Relaxed structures from a DFT study of Mn on Al's site in GaAl7N8 (Cm)

They can include metastable forms and reference structures, such as a clean host or a free molecule. Learned potentials proposed many of the starting structures, and made any amorphous part.

A periodic cell (Al27Ga4MnN32, charge +2, net moment 2 μB), relaxed in DD-RSH-CAM:
64
Lattice="-5.0094 -6.2314 -5.3961 5.0094 -6.2314 5.3961 -5.0098 -6.2314 5.3975" pbc="T T T"
Al -5.019 -7.8 -2.686
Al -2.482 -9.362 -1.797
N -4.388 -9.35 -1.832
Al -2.544 -6.29 -1.784
N -4.424 -6.239 -1.796
N -6.916 -12.453 0.012
Al -4.929 -12.459 0.005
N -1.944 -12.457 0.01
N -6.969 -9.359 0.013
Ga -4.939 -9.348 0
N -1.886 -9.349 0.012
Al -5.007 -6.232 0.013
N -1.959 -6.227 -0.013
Ga -0.006 -6.216 -0.003
N -1.906 -3.119 -0.005
Mn -7.496 -10.909 0.905
N -4.38 -10.934 0.922
Al -2.481 -10.9 0.914
N 0.658 -10.875 0.922
N -4.397 -7.762 0.923
Al -2.495 -7.787 0.909
N 0.604 -7.811 0.928
Al -2.513 -4.672 0.891
N 0.612 -4.641 0.923
N 0.602 -1.596 0.928
N -6.911 -14.026 2.708
Al -5.008 -14.011 2.697
N -1.904 -14.032 2.714
N -6.913 -10.906 2.683
Al -4.936 -10.905 2.698
N -1.884 -10.901 2.704
Al -5.008 -7.791 2.698
N -1.903 -7.785 2.71
Al -0.007 -7.783 2.709
N -1.903 -4.667 2.69
Al 0.004 -4.671 2.697
Al 0.002 -10.902 2.763
Al -2.542 -15.591 3.536
Al -2.515 -6.218 3.533
N -4.423 -15.576 3.59
N -4.39 -12.459 3.557
Al -2.488 -12.468 3.601
N -4.423 -9.349 3.594
Al -2.511 -9.34 3.597
N 0.621 -9.339 3.562
Al 2.494 -9.287 3.618
N -4.39 -6.23 3.552
N 0.59 -6.227 3.603
Al 2.501 -6.215 3.597
Al -5.005 -15.526 5.371
N -1.905 -12.473 5.402
Al -5.008 -9.36 5.399
N -1.958 -9.335 5.395
Ga -0.006 -9.344 5.404
Ga -5.019 -6.285 5.364
Al -2.534 -13.97 6.344
Al -2.508 -10.906 6.304
N 0.606 -10.935 6.318
Al -2.535 -7.836 6.345
N 0.614 -7.754 6.318
Al 2.512 -7.794 6.308
N -1.902 -14.006 8.104
N -1.905 -10.908 8.096
Al -0.012 -10.906 8.09

A periodic cell (Al27Ga4MnN32, charge +1, net moment 3 μB), relaxed in DD-RSH-CAM:
64
Lattice="-5.0094 -6.2314 -5.3961 5.0094 -6.2314 5.3961 -5.0098 -6.2314 5.3975" pbc="T T T"
Al -5.011 -7.79 -2.69
Al -2.485 -9.353 -1.804
N -4.385 -9.348 -1.84
N -4.419 -6.237 -1.791
Al -2.519 -6.25 -1.765
Al -2.492 -3.102 -1.765
N -6.979 -9.338 -0.054
N -1.952 -12.454 -0.002
N -1.896 -9.354 0.005
Ga -4.979 -9.35 -0.011
Al -5.004 -6.234 0.011
N -1.956 -6.243 0.021
Ga -0.005 -6.226 0.001
N -1.902 -3.104 0.023
Al 0.005 -3.118 0.008
Mn -7.473 -10.898 0.927
N -4.408 -10.933 0.935
Al -2.5 -10.901 0.913
N 0.631 -10.871 0.911
N -4.402 -7.769 0.92
Al -2.5 -7.798 0.912
N 0.609 -7.821 0.924
Al -2.504 -4.672 0.897
N 0.613 -4.641 0.921
N 0.609 -1.583 0.926
N -6.912 -14.014 2.708
Al -5.01 -14.006 2.697
N -1.9 -14.02 2.699
Al -4.995 -10.91 2.732
N -1.883 -10.899 2.702
Al 0.015 -10.902 2.745
Al -5.009 -7.797 2.698
N -1.899 -7.795 2.705
Al 0.001 -7.793 2.705
N -1.9 -4.668 2.689
Al 0.003 -4.67 2.695
N -6.902 -10.918 2.803
Al -2.533 -15.578 3.537
N -4.393 -6.231 3.545
Al -2.506 -6.225 3.542
N -4.427 -15.575 3.581
N -4.378 -12.465 3.565
Al -2.483 -12.465 3.598
N -4.415 -9.345 3.603
Al -2.51 -9.342 3.599
N 0.626 -9.342 3.567
N 0.592 -6.229 3.594
Al 2.499 -6.227 3.587
Al -5.006 -15.544 5.371
N -1.901 -12.468 5.401
N -1.954 -9.338 5.399
Ga -0.002 -9.343 5.402
Ga -5.017 -6.263 5.366
N -1.907 -6.235 5.36
Al 0.051 -6.225 5.392
Al -2.522 -13.994 6.321
Al -2.507 -10.907 6.303
N 0.611 -10.935 6.314
Al -2.522 -7.811 6.33
Al 2.509 -7.783 6.305
N 0.609 -7.748 6.315
N -1.902 -14.024 8.1
N -1.903 -10.909 8.094
Al -0.008 -10.906 8.085

A periodic cell (Al27Ga4MnN32, net moment 4 μB), relaxed in DD-RSH-CAM:
64
Lattice="-5.0094 -6.2314 -5.3961 5.0094 -6.2314 5.3961 -5.0098 -6.2314 5.3975" pbc="T T T"
Al -5.004 -7.789 -2.696
Al -2.487 -9.35 -1.805
N -4.385 -9.347 -1.839
N -4.421 -6.232 -1.795
Al -2.513 -6.243 -1.778
Al -2.486 -3.112 -1.774
N -6.985 -9.264 -0.058
N -1.949 -12.453 -0.001
Ga -5.02 -9.341 -0.01
N -1.909 -9.349 -0.001
Al -5.006 -6.23 0.009
N -1.96 -6.244 0.02
Ga -0.009 -6.224 0
N -1.899 -3.105 0.024
Al 0.007 -3.113 0.008
Mn -7.506 -10.887 0.905
N -4.425 -10.938 0.925
Al -2.515 -10.899 0.906
N 0.591 -10.843 0.922
N -4.403 -7.763 0.921
Al -2.507 -7.8 0.909
N 0.607 -7.809 0.923
Al -2.499 -4.673 0.908
N 0.611 -4.639 0.924
N 0.618 -1.583 0.922
N -6.909 -14.019 2.705
Al -5.007 -14.011 2.698
N -1.892 -14.012 2.691
Al -5.007 -10.913 2.726
N -1.896 -10.901 2.698
Al 0.004 -10.894 2.726
Al -5.006 -7.792 2.701
N -1.898 -7.81 2.688
Al 0.002 -7.791 2.702
N -1.899 -4.671 2.703
Al 0.003 -4.672 2.702
N -6.894 -10.918 2.821
N -4.425 -15.574 3.587
Al -2.522 -15.565 3.562
N -4.375 -12.468 3.566
Al -2.481 -12.463 3.6
N -4.412 -9.345 3.603
Al -2.508 -9.348 3.598
N 0.625 -9.34 3.569
N -4.382 -6.232 3.554
Al -2.479 -6.249 3.583
N 0.602 -6.23 3.591
Al 2.502 -6.229 3.591
N -1.869 -6.334 5.342
Al -5.012 -15.547 5.384
N -1.902 -12.45 5.404
N -1.955 -9.367 5.399
Ga -0.004 -9.347 5.404
Al 0.007 -6.253 5.389
Ga -5.004 -6.239 5.384
Al -2.513 -13.992 6.305
Al -2.505 -10.909 6.305
N 0.617 -10.937 6.32
Al -2.493 -7.805 6.297
N 0.625 -7.761 6.322
Al 2.514 -7.782 6.304
N -1.899 -14.02 8.101
N -1.897 -10.91 8.098
Al 0.004 -10.908 8.095

A periodic cell (Al27Ga4MnN32, charge -1, net moment 5 μB), relaxed in DD-RSH-CAM:
64
Lattice="-5.0094 -6.2314 -5.3961 5.0094 -6.2314 5.3961 -5.0098 -6.2314 5.3975" pbc="T T T"
Al -5.002 -7.785 -2.7
N -4.376 -9.346 -1.856
Al -2.491 -9.342 -1.811
N -4.421 -6.23 -1.791
Al -2.505 -6.224 -1.778
Al -2.479 -3.12 -1.775
N -6.911 -9.199 -0.09
Ga -5.011 -9.335 -0.012
N -1.933 -9.333 -0.014
Al -0.02 -9.345 0.001
Al -5.005 -6.229 0.012
N -1.957 -6.244 0.029
Ga -0.008 -6.235 -0.001
N -1.901 -3.099 0.033
Al 0.005 -3.11 0.006
Mn -7.506 -10.913 0.912
N -4.401 -10.936 0.924
Al -2.488 -10.901 0.905
N 0.42 -10.869 0.924
N -4.392 -7.75 0.93
Al -2.51 -7.798 0.907
N 0.614 -7.82 0.918
Al -2.496 -4.67 0.91
N 0.608 -4.643 0.92
N 0.617 -1.585 0.918
N -6.907 -14.012 2.702
Al -5.006 -14.014 2.702
N -1.89 -14.002 2.68
Al -4.997 -10.908 2.726
N -1.929 -10.9 2.723
Al -0.025 -10.901 2.705
Al -5.005 -7.787 2.702
N -1.893 -7.816 2.679
Al 0.006 -7.798 2.696
N -1.898 -4.669 2.703
Al 0.001 -4.67 2.7
N -6.843 -10.909 2.889
N -4.421 -15.575 3.593
Al -2.505 -15.555 3.583
N -4.37 -12.476 3.571
Al -2.484 -12.465 3.608
N -4.405 -9.331 3.608
Al -2.511 -9.344 3.606
N 0.623 -9.347 3.567
Al -2.475 -6.255 3.587
N -4.383 -6.233 3.557
N 0.604 -6.231 3.575
Al 2.496 -6.233 3.583
N -1.836 -6.385 5.308
N -1.9 -12.437 5.411
N -1.954 -9.371 5.406
Ga -0.005 -9.346 5.401
Al 0.013 -6.249 5.387
N 3.027 -6.24 5.379
Ga 4.988 -6.23 5.392
Al -2.495 -14.006 6.291
Al -2.506 -10.907 6.307
N 0.62 -10.934 6.321
Al -2.492 -7.796 6.288
N 0.622 -7.768 6.327
Al 2.504 -7.782 6.304
N -1.898 -14.019 8.1
N -1.891 -10.908 8.098
Al 0.012 -10.908 8.101

A periodic cell (Al27Ga4MnN32, charge -2, net moment 4 μB), relaxed in DD-RSH-CAM:
64
Lattice="-5.0094 -6.2314 -5.3961 5.0094 -6.2314 5.3961 -5.0098 -6.2314 5.3975" pbc="T T T"
Al -5.011 -7.784 -2.696
N -4.379 -9.352 -1.853
Al -2.543 -6.216 -1.94
Al -2.486 -9.358 -1.804
Al -7.504 -9.345 -1.794
N -4.477 -6.234 -1.762
Al -2.477 -3.103 -1.769
N -6.926 -9.237 -0.064
Ga -0.009 -12.461 0.013
Ga -5.03 -9.35 -0.001
N -1.939 -9.335 -0.012
Al -0.023 -9.337 -0.005
N -1.985 -6.243 -0.03
Ga -0.038 -6.235 -0.024
N -1.911 -3.096 0.036
Al -0.005 -3.12 -0.004
N -4.377 -10.938 0.923
Al -2.467 -10.896 0.916
N 0.375 -10.848 0.922
N -4.402 -7.755 0.934
Al -2.519 -7.788 0.875
N 0.607 -7.814 0.909
Al -2.508 -4.679 0.876
N 0.599 -4.65 0.908
N 0.568 -1.613 0.914
Mn -7.538 -11.057 0.995
N -1.89 -7.812 2.648
N -6.848 -14.082 2.74
Al -4.983 -14.028 2.709
N -1.898 -14.01 2.695
Al -4.967 -10.896 2.728
N -1.931 -10.893 2.743
Al -0.024 -10.906 2.71
Al -4.999 -7.79 2.707
Al 0.005 -7.795 2.686
N -1.895 -4.668 2.672
Al 0.003 -4.672 2.688
N -6.781 -10.846 2.925
N -4.398 -15.588 3.6
N -4.354 -12.477 3.567
Al -2.473 -12.466 3.624
N -4.382 -9.32 3.611
Al -2.498 -9.32 3.625
N 0.619 -9.341 3.571
Al -2.463 -6.251 3.558
N -4.376 -6.233 3.559
N 0.627 -6.229 3.556
Al 2.509 -6.232 3.582
N -1.774 -6.391 5.228
Al -0.01 -12.461 5.422
N -1.914 -12.436 5.433
N -1.974 -9.326 5.434
Ga -0.031 -9.328 5.412
Al 0.044 -6.247 5.373
N 3.03 -6.24 5.383
Al -2.501 -14.024 6.292
Al -2.513 -10.885 6.308
N 0.606 -10.928 6.325
N 0.64 -7.764 6.33
Al 2.516 -7.784 6.313
Al -2.527 -7.659 6.359
N -1.891 -14.01 8.102
N -1.887 -10.917 8.1
Al 0.016 -10.906 8.107

A periodic cell (Al27Ga4MnN32, charge -4, net moment 2 μB), relaxed in DD-RSH-CAM:
64
Lattice="-5.0094 -6.2314 -5.3961 5.0094 -6.2314 5.3961 -5.0098 -6.2314 5.3975" pbc="T T T"
Al -5.032 -7.818 -2.705
Al -2.595 -6.124 -1.967
Al -2.564 -3.22 -1.965
N -4.369 -9.373 -1.874
Al -7.506 -9.351 -1.821
Al -2.487 -9.331 -1.816
N -4.572 -6.329 -1.715
N -6.881 -9.258 -0.127
Ga -0.053 -6.22 -0.055
Ga -5.003 -9.369 -0.009
N -1.941 -9.306 -0.027
Al -0.032 -9.322 -0.006
N -2.006 -6.233 -0.043
N -1.941 -3.112 -0.035
Ga -0.016 -0.024 -0.003
Al -2.531 -4.668 0.828
N -4.28 -10.935 0.896
Al -2.365 -10.898 0.918
N 0.253 -10.866 0.87
N -4.397 -7.775 0.95
Al -2.523 -7.769 0.87
N 0.558 -7.789 0.901
N 0.587 -4.645 0.892
N 0.557 -1.63 0.903
Mn -7.666 -10.906 1.199
N -1.908 -14.043 2.649
N -1.908 -7.775 2.645
N -1.906 -4.671 2.643
N -6.855 -14.044 2.744
Al -4.984 -13.998 2.716
Al -4.794 -10.909 2.713
Al 0.121 -10.902 2.729
Al -4.985 -7.8 2.723
Al -0.021 -7.767 2.69
Al -0.008 -4.67 2.666
N -1.895 -10.897 2.769
N -6.539 -10.914 2.939
N -4.405 -15.58 3.592
N -4.27 -12.504 3.581
Al -2.398 -12.498 3.643
N -4.308 -9.305 3.617
Al -2.433 -9.308 3.64
N 0.491 -9.253 3.644
N -4.364 -6.225 3.557
Al -2.463 -6.228 3.585
N 0.617 -6.203 3.554
Al 2.506 -6.239 3.583
N -1.792 -6.336 5.267
Al -5.045 -9.363 5.353
N 3.027 -6.258 5.372
Al 0.031 -6.219 5.385
N -1.942 -12.485 5.484
Al -0.054 -12.499 5.453
N -1.998 -9.322 5.477
Ga -0.064 -9.305 5.451
Al -2.525 -10.907 6.317
N 0.584 -10.936 6.329
Al 2.502 -7.81 6.267
N 0.629 -7.741 6.344
Al -2.543 -14.174 6.373
Al -2.542 -7.624 6.37
N -1.847 -13.985 8.143
N -1.891 -10.905 8.114
Al 0.007 -10.907 8.11

A periodic cell (Al27Ga4MnN32, charge -3, net moment 3 μB), relaxed in DD-RSH-CAM with forces of up to 0.16 eV/Å left:
64
Lattice="-5.0094 -6.2314 -5.3961 5.0094 -6.2314 5.3961 -5.0098 -6.2314 5.3975" pbc="T T T"
Al -5.012 -7.785 -2.706
N -4.366 -9.353 -1.872
Al -2.553 -6.215 -1.94
Al -2.514 -3.128 -1.93
Al -7.494 -9.345 -1.827
Al -2.482 -9.349 -1.811
N -4.498 -6.249 -1.744
N -6.88 -9.239 -0.132
Ga -5.004 -9.355 -0.012
N -1.944 -9.323 -0.018
Al -0.027 -9.331 -0.006
N -1.999 -6.247 -0.029
Ga -0.049 -6.228 -0.039
N -1.932 -3.098 -0.009
Al -0.032 -3.121 -0.028
Al -2.515 -4.671 0.846
N -4.345 -10.937 0.919
Al -2.427 -10.898 0.92
N 0.307 -10.864 0.895
N -4.391 -7.762 0.941
Al -2.514 -7.782 0.884
N 0.568 -7.799 0.9
N 0.591 -4.644 0.896
N 0.569 -1.614 0.903
Mn -7.587 -10.909 1.098
N -1.893 -4.671 2.649
N -6.848 -14.07 2.735
Al -4.979 -14.021 2.712
N -1.894 -14.014 2.665
Al -4.908 -10.907 2.731
Al -0.001 -10.908 2.706
Al -4.978 -7.779 2.716
N -1.893 -7.803 2.665
Al 0 -7.803 2.687
Al 0.001 -4.671 2.674
N -1.924 -10.899 2.759
N -6.687 -10.904 2.985
N -4.394 -15.586 3.596
N -4.32 -12.493 3.57
Al -2.449 -12.487 3.642
N -4.354 -9.313 3.609
Al -2.478 -9.321 3.639
N 0.567 -9.339 3.608
N -4.353 -6.222 3.561
Al -2.452 -6.232 3.581
N 0.618 -6.226 3.558
Al 2.509 -6.225 3.589
N -1.799 -6.347 5.271
Al -0.034 -12.479 5.44
Ga -0.043 -9.328 5.431
Al 0.025 -6.233 5.384
N 3.021 -6.242 5.381
Ga 4.994 -6.243 5.394
N -1.93 -12.473 5.461
N -1.988 -9.326 5.455
Al -2.521 -10.905 6.311
N 0.596 -10.935 6.332
N 0.63 -7.755 6.335
Al 2.507 -7.796 6.281
Al -2.531 -14.146 6.359
Al -2.532 -7.652 6.359
N -1.839 -13.96 8.136
N -1.889 -10.907 8.106
Al 0.014 -10.908 8.111

A periodic cell (Al27Ga4MnN32, charge +4, net moment 2 μB), relaxed in DD-RSH-CAM with forces of up to 0.13 eV/Å left:
64
Lattice="-5.0094 -6.2314 -5.3961 5.0094 -6.2314 5.3961 -5.0098 -6.2314 5.3975" pbc="T T T"
Al -5.019 -7.806 -2.688
Al -2.491 -9.362 -1.796
N -4.386 -9.346 -1.834
Al -2.551 -6.276 -1.842
N -4.423 -6.237 -1.794
N -6.912 -12.455 0.005
N -1.943 -12.465 0.006
Al -4.941 -12.446 -0.003
N -1.886 -9.359 0.008
N -6.957 -9.334 0.004
Ga -4.934 -9.347 -0.004
Al -5.023 -6.247 0.004
N -2.061 -6.223 -0.005
N -1.93 -3.113 -0.005
Al -0.016 -3.113 -0.002
Mn -7.488 -10.894 0.894
N -4.39 -10.932 0.924
Al -2.488 -10.912 0.9
N 0.65 -10.877 0.923
Al -2.494 -7.853 0.939
N -4.381 -7.754 0.919
N 0.592 -7.818 0.928
Al -2.501 -4.624 0.939
N 0.598 -4.633 0.924
N 0.606 -1.599 0.924
N -6.912 -14.024 2.71
Al -5.021 -14.027 2.704
N -1.907 -14.027 2.709
N -6.912 -10.899 2.695
Al -4.949 -10.896 2.692
N -1.892 -10.909 2.695
Al -0.009 -10.91 2.746
Al -5.003 -7.781 2.7
N -1.9 -7.785 2.716
Al -0.012 -7.771 2.715
N -1.899 -4.665 2.704
Al 0.002 -4.668 2.721
Al -2.542 -15.581 3.545
Al -2.517 -9.35 3.536
Al -2.522 -6.218 3.541
N -4.421 -15.577 3.591
N -4.412 -12.46 3.555
Al -2.476 -12.47 3.584
N -4.417 -9.347 3.604
N 0.605 -9.342 3.555
Al 2.505 -9.289 3.603
N -4.39 -6.229 3.554
N 0.592 -6.229 3.602
Al 2.5 -6.223 3.599
Al -5.014 -15.544 5.365
Ga -4.833 -12.456 5.395
N -1.928 -12.479 5.397
N -2.069 -9.342 5.401
Ga 0.183 -9.342 5.399
Ga -5.019 -6.282 5.361
Al -2.499 -10.955 6.347
N 0.595 -10.945 6.315
Al 2.526 -7.777 6.314
N 0.594 -7.749 6.319
Al -2.519 -13.99 6.35
Al -2.539 -7.773 6.365
N -1.897 -14.013 8.102
N -1.902 -10.911 8.105
Al -0.014 -10.907 8.111
